DFT results

Within r²SCAN+rVV10, ZrCuKTe$_{3}$ (space group Cmcm, #63) is found to have an E$_{form}$ of -0.95 eV atom⁻¹.